Calculated properties

Within WC, the (101) face of GaKPo2 in I4/mcm (11.0 Å thick) (remark: doubtful: it includes the strain energy of another functional's geometry) is found to have a surface energy of 0.32 J/m2.
Within r2SCAN+SOC, the (100) face of HgRb2GeSe4 in I-4 (3.9 Å thick) (remark: doubtful: it includes the strain energy of another functional's geometry) is found to have a surface energy of 0.23 J/m2.
The (110) surface of TiMnFeAl in F-43m (8.2 Å film) was studied in MACE-MPA-0 (machine-learned potential), where its surface energy equals 2.21 J/m2.
The (001) face of Sn3RhCa3 in C2/m (14.2 Å thick) was studied in hybrid DFT (HSE06) (remark: doubtful: it includes the strain energy of another functional's geometry), where its surface energy equals 0.73 J/m2.
Within DFT (r2SCAN), the (11-20) surface of SrCuBi in R3m (4.6 Å film) is found to have a surface energy of 0.58 J/m2.
The (110) face of LaK2O6At in Fm-3m (9.2 Å thick) was studied in LAK (remark: doubtful: it includes the strain energy of another functional's geometry), where its surface energy equals 1.09 J/m2.
The (100) face of ScLa2Mg5 in I4/mmm (12.5 Å thick) was studied in DFT (r2SCAN) (remark: doubtful: the cell's symmetry or starting geometry may have kept it from a lower structure), where its surface energy equals 0.89 J/m2.
The (11-20) face of Sc2PAs in R-3m (5.6 Å thick) was studied in DFT-PBEsol, where its surface energy equals 1.69 J/m2.